DFT results

Within PBEsol on HSE06 geometries, Cu_Ga in GaN (charge +1, spin 3/2, about C3v symmetry, nucleus: Ga with 4 N at 1.93 to 1.97 Å, 3.2 Å from the atom with the most spin, mean of 9 alike) is found to have a ⁶⁹Ga quadrupole coupling constant of 7.55 MHz and a net spin within the atom's Voronoi cell of 0.005 electrons.